Calculated properties

A top Mg atom (originally bonded to 5 Cl) carrying 2 N2H4 on MgCl2(10-14) (1.56 nm² cell) was studied in r2SCAN+rVV10, where its Bader partial charge on the magnesium atom equals 1.74 e, its sum of the Bader charges of the ligands equals -0.02 e, its outward displacement of the Mg atom equals 0.45 Å, its shortest Mg-surface bond distance, d_min equals 2.46 Å and its residual coordination number of the Mg atom to the surface equals 4.